Simulation summary

Na₂SrSnTe₄ (space group I4̄2m, no. 121) by PBEsol (remark: doubtful: the gap is so narrow that the bands may be inverted) → electron effective mass 0.29 m_e
BeCu2GeS4 (space group I-42m) by LDA → electron effective mass 0.39 m_e